First-principles data

1. reaction RuOF4(g) + 2 HCHO(g) → Ru(s) + CO2(g) + CO(g) + 4 HF(g): RPBE//rev-vdW-DF2 (remark: this method missed its lab check, putting depositions too far uphill) ΔEel for the reaction -4.59 eV, reaction free energy at 200 °C with each gas at 1 bar -6.46 eV, reaction free energy at 300 °C with each gas at 1 bar -6.85 eV, reaction free energy at 400 °C with each gas at 1 bar -7.23 eV
2. reaction Mo((CH3)3CN)2Cl2(g) + CH3CH(CH3)OH(g) → Mo(s) + 2 CH3C(CH2)CH3(g) + CH3C(CH3)O(g) + H2(g) + N2(g) + 2 HCl(g): RPBE//rev-vdW-DF2 (remark: this method missed its lab check, putting depositions too far uphill) ΔEel for the reaction 2.71 eV, reaction free energy at 200 °C with each gas at 1 bar -1.49 eV, reaction free energy at 300 °C with each gas at 1 bar -2.23 eV, reaction free energy at 400 °C with each gas at 1 bar -2.97 eV
3. reaction Co(iPr-dad)2(g) + 2 SiH4(g) → CoSi2(s) + 8/3 CH3CCH(g) + 2 CH3CN(g) + C2H4(g) + 2 HCN(g) + 26/3 H2(g), iPr-dad: 1,4-diisopropyl-1,4-diazabutadiene: RPBE//rev-vdW-DF2 (remark: this method missed its lab check, putting depositions too far uphill) ΔEel for the reaction 8.18 eV, reaction free energy at 200 °C with each gas at 1 bar -2.93 eV, reaction free energy at 300 °C with each gas at 1 bar -4.88 eV, reaction free energy at 400 °C with each gas at 1 bar -6.84 eV
4. reaction Ni(CH2CHCH2)2(g) + 3 AlH(CH3)2(g) → NiAl3(s) + 6 C2H2(g) + 19/2 H2(g): r2SCAN+rVV10//rev-vdW-DF2 (remark: this method missed its lab check, putting depositions too far uphill) ΔEel for the reaction 13.89 eV, reaction free energy at 200 °C with each gas at 1 bar 5.80 eV, reaction free energy at 300 °C with each gas at 1 bar 4.46 eV, reaction free energy at 400 °C with each gas at 1 bar 3.10 eV
5. gas-to-solid reaction forming one NiSi2(s) from Ni(CH2CHCH2)2(g) and 2 SiH3N(CH3)2(g), with 2 CH3NCH2(g), 3 C2H2(g) and 6 H2(g) as by-products: r2SCAN+rVV10//rev-vdW-DF2 (remark: this method missed its lab check, putting depositions too far uphill) ΔEel for the reaction 8.50 eV, reaction free energy at 200 °C with each gas at 1 bar 2.42 eV, reaction free energy at 300 °C with each gas at 1 bar 1.38 eV, reaction free energy at 400 °C with each gas at 1 bar 0.32 eV
6. reaction 2 Ni(PF3)4(g) + SiCl4(g) + 2 H2(g) → Ni2Si(s) + 8 PF3(g) + 4 HCl(g): r2SCAN+rVV10//rev-vdW-DF2 (remark: this method missed its lab check, putting depositions too far uphill) ΔEel for the reaction 6.83 eV, reaction free energy at 200 °C with each gas at 1 bar 1.00 eV, reaction free energy at 300 °C with each gas at 1 bar -0.10 eV, reaction free energy at 400 °C with each gas at 1 bar -1.19 eV
7. reaction Nb(CH3O)5(g) + 2 SiH3CH3(g) → NbSi2(s) + 5 HCHO(g) + 9/2 H2(g) + 2 CH4(g): optB88-vdW//rev-vdW-DF2 (remark: this method missed its lab check, putting depositions too far uphill) ΔEel for the reaction 7.19 eV, reaction free energy at 200 °C with each gas at 1 bar 1.17 eV, reaction free energy at 300 °C with each gas at 1 bar 0.12 eV, reaction free energy at 400 °C with each gas at 1 bar -0.93 eV
8. reaction Ti(N(CH3)2)3Cp(g) + 4 Al(CH3)3(g) + 9/2 H2(g) → Al3Ti(s) + AlCp(g) + 3 CH3NCH2(g) + 12 CH4(g): RPBE//rev-vdW-DF2 (remark: this method missed its lab check, putting depositions too far uphill) ΔEel for the reaction -4.63 eV, reaction free energy at 200 °C with each gas at 1 bar -7.37 eV, reaction free energy at 300 °C with each gas at 1 bar -8.03 eV, reaction free energy at 400 °C with each gas at 1 bar -8.65 eV
9. the reaction Rh(Me-amd)(CO)2(g) + 6 N2O(g) → Rh(s) + 4 CO2(g) + 2 HCN(g) + 7/2 H2(g) + 6 N2(g), Me-amd: N,N'-dimethylacetamidinate: r2SCAN+rVV10//rev-vdW-DF2 (remark: this method missed its lab check, putting depositions too far uphill) ΔEel for the reaction -11.29 eV, reaction free energy at 200 °C with each gas at 1 bar -17.80 eV, reaction free energy at 300 °C with each gas at 1 bar -18.93 eV, reaction free energy at 400 °C with each gas at 1 bar -20.07 eV
10. reaction Cu(hfac)(vtms)(g) + 3/2 [AlI3]2(g) + 7/2 H2(g) → CuAl2(s) + Al(hfac)I2(g) + vtms(g) + 7 HI(g), hfac: hexafluoroacetylacetonate, vtms: vinyltrimethylsilane, SiC5H12: r2SCAN+rVV10//rev-vdW-DF2 (remark: this method missed its lab check, putting depositions too far uphill) ΔEel for the reaction 5.86 eV, reaction free energy at 200 °C with each gas at 1 bar 3.38 eV, reaction free energy at 300 °C with each gas at 1 bar 2.91 eV, reaction free energy at 400 °C with each gas at 1 bar 2.46 eV
11. reaction 1.321 MoSi2(s) + MoF5(g) → 0.4643 Mo5Si3(s) + 5/4 SiF4(g): rev-vdW-DF2 (remark: this method missed its lab check, putting depositions too far uphill) ΔEel for the reaction -5.12 eV, reaction free energy at 200 °C with each gas at 1 bar -5.05 eV, reaction free energy at 300 °C with each gas at 1 bar -5.04 eV, reaction free energy at 400 °C with each gas at 1 bar -5.03 eV
12. reaction Ir(C2H4)2Cp(g) + 1/2 H2(g) → Ir(s) + CpH(g) + 2 C2H4(g): r2SCAN+rVV10//rev-vdW-DF2 (remark: this method missed its lab check, putting depositions too far uphill) ΔEel for the reaction 0.06 eV, reaction free energy at 200 °C with each gas at 1 bar -1.20 eV, reaction free energy at 300 °C with each gas at 1 bar -1.46 eV, reaction free energy at 400 °C with each gas at 1 bar -1.71 eV